Computed values

Within PBEsol + defect scattering theory, a Sc vacancy adjacent to the H interstitial (V$_{Sc}$–H$_{i}$) in scandium trialuminide (space group Pm$\bar{3}$m) (in a hole beside the vacant site) (remark: not checked against measurements) is found to have a Δρ$_{0}$/c in the dilute limit of 12.9 μΩ cm per at.%. decomposition of CH$_{4}$* to CH$_{3}$* + H* on Al/Rh-terminated RhAl(110) preloaded with 7.9 CH$_{3}$/nm² (1.01 nm² cell) was studied in rev-vdW-DF2, where its C-H bond length in the transition state (breaking bond) equals 1.56 angstrom, its abs(ν$_{imag}$) at the TS, rigid slab equals 949 cm^-1, its q$_{Bader}$(ads) at the TS equals -0.12 e and its zero-point vibrational energy correction to the forward reaction barrier equals -0.10 eV. the aqueous cleavage of the In-N bond of In(OH)2(H2O)-NHIn(OH)2(H2O) (a cluster model of InN) by HF (3 further explicit waters, etchant at 1 mol/L, a path on which the metal first binds the new group) was studied in r2SCAN-D4/SMD//B3LYP-D4 (remark: this method missed its lab check; includes the metal's uptake of water; the metal may hold too few waters; forms with a further bridge, which can be much lower, were left out), where its G$_{rel}$ of the reactant complex (RC) at 25 °C, with the infinitely separated reactants set to zero equals -73.4 kJ/mol, its Gibbs energy of the In–N cleavage/H-transfer transition state TS2 at 25 °C relative to the reactants at infinite separation equals -23.3 kJ/mol and its Gibbs free energy of the product complex relative to the separated reactants at 25 °C equals -93.0 kJ/mol. A Ga atom (bonded to 4 O; 3.13 Å from the defect) at an O vacancy holding one H (charge +1; as H on metal; the missing O was bonded to 2 Ga and 1 Zn; nearest metals Ga at 1.8 Å, Zn at 2.0 Å, Ga at 3.1 Å, Ga at 3.5 Å and Zn at 3.6 Å) in Ga-Zn-O in the amorphous phase (Ga:Zn at. ratio 1:1) was studied in LAK on r2SCAN geometries (remark: such values missed their lab check; a learned potential made the glass; the sign means little, as η is near 1), where its ⁷¹Ga quadrupolar coupling constant C_Q equals -16.9 MHz. Within PBE0-D3(BJ)/SMD//B3LYP-D4, the aqueous cleavage of the Si-N bond of Si(NHSiH3)2(NH2)-NHSiH3 (a cluster model of silicon nitride) by H2F3⁻ (3 further explicit waters, etchant at 1 mol/L, associative path) (remark: this method missed its lab check) is found to have a G$_{rel}$ of the reactant complex (RC) at 25 °C, with the infinitely separated reactants set to zero of -7.7 kJ/mol, a Gibbs free energy of the first transition state (Si-F bond formation) relative to the separated reactants at 25 °C of 30.5 kJ/mol, a free energy of intermediate 1 (adduct) at 25 °C with respect to the separated reactants of -34.3 kJ/mol, a free energy of the second transition state (2 hydrogen transfers) with respect to the isolated reactants at 25 °C of -5.1 kJ/mol, a Gibbs free energy change from the separated reactants to the second intermediate, an adduct, at 25 °C of -17.5 kJ/mol and a relative Gibbs energy of intermediate 3 (adduct, 25 °C, separated reactants = 0) of -18.4 kJ/mol. Si at the Ga position adjacent to Ca at the Ga position (Si$_{Ga}$–Ca$_{Ga}$) in monoclinic gallia (charge +1, spin 1/2, on the Ga site with 4 O at a mean 1.84 Å and the Ga site with 6 O at a mean 2.00 Å, about C1 symmetry, nucleus: Ga with 4 O at 1.81 to 1.91 Å, 1.91 Å from the atom with the most spin) was studied in PBEsol on HSE06 geometries, where its C$_{Q}$(⁶⁹Ga) equals 29.3 MHz and its Voronoi atomic spin population ρ equals -0.004 electrons. Ni deposited on Ni(111) by thermal ALD, precursor Ni(dmap)2, first co-reactant O$_{3}$, second co-reactant H$_{2}$ (doses: 10 Pa for 2 s then 100 Pa for 10 s then 100 Pa for 10 s, with 5 s purges, dmap: 1-dimethylamino-2-propoxide) was studied in a mean-field microkinetic model on rev-vdW-DF2 (worse than guessing on published processes) (remark: this model missed its lab check; may miss an oxide, with no Hubbard U; the model has no sink for the precursor's carbon, so any that stays limits growth; no sign that the precursor is stable; the precursor may go on decomposing, so the real window may end far lower; the film may be impure), where its upper bound of the ALD temperature window, 50–400 °C scan equals 325 °C. The reaction Si-O + CH3OH → Si-OCH3 + H-O of one molecule with one Si-O bond in B- and P-doped silica glass with B:P:Si = 3:2:14 (simulated as Si$_{28}$B$_{6}$P$_{4}$O$_{75}$) (at one 1.62 Å bond picked as typical, with the attacked Si bonded to 4 O, and the leaving O to 2 Si at an angle of 143° to the bond) was studied in transition-state theory on r2SCAN+rVV10 (remark: not checked against measurements; the glass is a bond-switching model; may be several orders of magnitude too high; no tunnelling or back reaction), where its lg k at 25 °C (rate constant k in s⁻¹, reactant molecule already beside the bond) equals -12.0 and its common logarithm of the rate per bond in s⁻¹ at sorption equilibrium with 1 bar of gas at 25 °C equals -22.8. a free-standing (001) film of 6 cation layers cut from antipolar orthorhombic (Pbca) ZrO2 (indexed on a 10.1 × 5.3 × 5.1 Å cell, bare, doped with 1 Sr for Zr and 1 O vacancy per 53 Å² cell, dopants in the second cation layer) was studied in r2SCAN+rVV10 (remark: not checked against measurements; includes a lasting rearrangement of the host), where its effective coordination number averaged over Sr sites equals 7.3, its average Sr–ligand distance in the first coordination shell equals 2.506 angstrom, its average atoms-in-molecules (AIM) charge on strontium equals 1.60 e, its smallest separation between strontium and a vacant oxygen site equals 1.69 angstrom and its average bond vector change in regions remote from the dopants equals 0.04 angstrom. the transition state of the gas-phase protolysis Rh(EtCp)(CO)2 + PH3 → Rh(PH2)(CO)2 + EtCpH (singlet path; EtCpH: 1-ethylcyclopentadiene) was studied in ωB97X-D3(BJ), where its d(H–C) of the forming bond equals 1.38 angstrom and its BO_Mayer(H–C) of the forming bond equals 0.44. Within BEEF-vdW on rescaled rev-vdW-DF2 geometries, interstitial H in the Cu(111) subsurface (2.0 H atoms/nm², most stable site 2.15 to 4.3 Å deep) is found to have a dissociative absorption energy of gaseous H$_{2}$ per H atom (negative for exothermic uptake) of 0.67 eV. Within RPBE on r2SCAN+rVV10 geometries, a shorted capacitor of polar (Pca21) ZrO2 (001) between Ti-ended TiN(111) electrodes (8 cation planes thick, rock-salt TiN strained to fit the film, abrupt single-domain model, polarization counted from cubic fluorite, with 1/2 O removed for each outermost cation at its top interface, at the bottom electrode) (remark: the same calculation in r2SCAN+rVV10 missed its lab check; a band edge is near the Fermi level in r2SCAN+rVV10, so carriers may spill into the film; electrons in the film probably pin an interface's barrier; includes any change in the interface's bonding) is found to have a change in electron Schottky barrier height on polarization reversal (P away from minus toward the electrode) of 0.20 eV. The H interstitial adjacent to Be at the In position (H$_{i}$–Be$_{In}$) in zinc-blende indium(III) phosphide (charge 0, atom: Be with 3 P at 2.15 Å, part of the defect) was studied in r2SCAN, where its ground-state q$_{Bader}$(Be) equals 1.57 e. Within r2SCAN+rVV10, an unsupported 6-cation-layer ZrO$_{2}$ (101) slab cleaved from the tetragonal P42/nmc phase (indexed on a 3.6 × 3.6 × 5.2 Å cell, bare, doped with 1 La for Zr and 1 F for O per 45 Å² cell, dopants in the outermost cation layer) (remark: this method missed its lab check) is found to have a ΔE$_{seg}$ referenced to the film's central layers (negative if exothermic) of -2.027 eV per La. Hf at the Si position adjacent to C at the Si position (Hf$_{Si}$–C$_{Si}$) in β-trisilicon tetranitride (charge -3, spin 1/2, about C1 symmetry, nucleus: Si with 4 N at 1.77 to 1.91 Å and 1 C at 1.93 Å, 1.93 Å from the atom with the most spin) was studied in DD-PBE0 on HSE06 geometries (remark: the isotropic part lacks core polarization), where its isotropic hyperfine constant a(²⁹Si) equals 17.8 MHz and its anisotropic HF interaction constant b for ²⁹Si (defined by A∥ = a + 2b) equals 1.34 MHz. the gas-phase reaction of SiHCl$_{3}$ and Si(CH$_{3}$)$_{3}$(N(CH$_{3}$)$_{2}$) yielding SiCl$_{3}$N(CH$_{3}$)$_{2}$ and SiH(CH$_{3}$)$_{3}$ was studied in ωB97M-V//ωB97X-D3(BJ) (remark: not checked against measurements), where its H(products) − H(reactants) at 298 K equals -19.5 kJ/mol, its reaction Gibbs energy Δ$_{r}$G at 100 °C and 1 bar equals -19.5 kJ/mol, its reaction Gibbs energy Δ$_{r}$G at 200 °C and 1 bar equals -19.4 kJ/mol, its reaction Gibbs energy Δ$_{r}$G at 300 °C and 1 bar equals -19.3 kJ/mol and its reaction Gibbs energy Δ$_{r}$G at 400 °C and 1 bar equals -19.2 kJ/mol. Ga on the As site adjacent to B at the Ga position (Ga$_{As}$–B$_{Ga}$) in cubic gallium(III) arsenide (charge -1, spin 1/2, about Cs symmetry, nucleus: As with 4 Ga at 2.46 Å, 8.01 Å from the atom with the most spin, mean of 2 alike) was studied in HSE06 (remark: rough, as it's sensitive to the k-mesh), where its ⁷⁵As nuclear quadrupole coupling constant equals -7.66 MHz and its quadrupolar asymmetry parameter η$_{Q}$ equals 0.72. Ti_i in amorphous Ta$_{4}$N$_{5}$ (relaxed from the largest voids, mean over sites) was studied in PBEsol on r2SCAN geometries (remark: the same calculation in r2SCAN missed its lab check; a learned potential made the glass; some hops end in hardly any well; an estimate, as the glass settled further at some sites; single hops understate the barrier to diffusion), where its solution energy at the saddle point of the lowest-barrier hop, relative to bulk Ti equals -0.35 eV. The reaction Al-O + CH3OH → Al-OCH3 + H-O of one molecule with one Al-O bond in amorphous phase of LaAlO$_{3}$ (at one 1.72 Å bond picked for a low transition state, with the attacked Al bonded to 4 O, and the leaving O to 1 Al and 2 La at angles of 103° and 143° to the bond) was studied in PBE0-D3(BJ) on r2SCAN+rVV10 geometries (remark: a learned potential made the glass; the attacked bond doesn't fully break; a higher saddle may lie on the way), where its theoretical HOMO–LUMO gap of the transition-state cell at Γ equals 5.92 eV. the decomposition of surface-bound SiBrN(CH$_{3}$)$_{2}$ to surface-bound SiN(CH$_{3}$)$_{2}$ and Br on Si-terminated ZrSi$_{2}$(021) (c < a < b) was studied in harmonic transition-state theory on rev-vdW-DF2 (remark: this method missed its lab check on barriers; the barrier may be too low, as DFT didn't follow the whole path), where its log10 k$_{f}$(200 °C) in s⁻¹ equals 11.1, its log10 k$_{f}$(300 °C) in s⁻¹ equals 11.4, its log10 k$_{f}$(400 °C) in s⁻¹ equals 11.5 and its log10 of the reverse reaction rate per site in s⁻¹ at unit coverages and 300 °C equals 3.7. Within r2SCAN+rVV10//rev-vdW-DF2, the reaction Rh(cyclo[CCH2CH2CHCHCH2CH2CH])* → Rh* + cyclo[CCH2CH2CHCHCH2CH2CH]* on Rh(211) precovered with 15.0 O per nm² (1.07 nm² cell) (remark: the same calculation in rev-vdW-DF2 missed its lab check on clean surfaces' barriers; the surface itself rearranges; the search may have missed a lower arrangement of the layer; a lower path may have been missed; only an estimate, as no saddle converged; the slab's lower magnetic state isn't used) is found to have an activation energy from the adsorbed reactant of 1.67 eV. N at the Sb position (N$_{Sb}$) in Al$_{8}$SbAs$_{7}$ (space group F$\bar{4}$3m) (an ordered alloy, with the pure elements as reservoirs) was studied in r2SCAN with HSE06 band edges (remark: not checked against measurements), where its formation energy (E$_{F}$ = E$_{g}$/2) equals -1.05 eV and its favoured charge state with the Fermi energy at the middle of the band gap equals 0.00 e. Within r2SCAN+rVV10//rev-vdW-DF2, the surface reaction (CH$_{3}$)$_{3}$CNH$_{2}$_ads → (CH$_{3}$)$_{3}$CNH_ads + H_ads on Mo(110) with 2.7 × 10¹⁴ cm⁻² of preadsorbed CH$_{2}$CHCH$_{2}$ (1.12 nm² cell) (remark: the same calculation in rev-vdW-DF2 missed its lab check on clean surfaces' barriers; the barrier may be too high, as the path starts above the reactants' lowest state; any barrier to entering the layer is left out) is found to have an E$_{a}$,app (from the gas-phase reactant) of -0.08 eV. interstitial O near the interface of SiO2 on Si3N4 (1.4 Å into the amorphous Si3N4 from interface 2, bonded to 2 Si at charge +2, bonded to 2 Si at charge -2) was studied in r2SCAN (remark: one site in one model; one charge is only metastable; the glass itself may hold the carrier; includes a wider rearrangement of the stack; the defect moves or rebonds away from this site; not converged with the cell's size; its depth differs with its charge; the same calculation in HSE06 missed its lab check), where its +2/+1 trap level above the valence band edge of amorphous Si$_{3}$N$_{4}$ equals -0.42 eV.